Computed values

Sr2Ca2Bi2Se (I4/mmm), at 4 GPa by r²SCAN -> volume per atom 32.8 Å³/atom